According to TASK, an O vacancy near the interface of orthorhombic HfO2(100) on amorphous SiO2 (4.5 Å into the orthorhombic HfO2 from interface 2, at a site bonded to 3 Hf) (remark: one site in one model; shallow levels aren't counted) has a stable charge state with the Fermi level at the VBM of orthorhombic HfO<sub>2</sub> of 2 e and an equilibrium defect charge state for E<sub>F</sub> at the orthorhombic HfO<sub>2</sub> CBM of -2 e.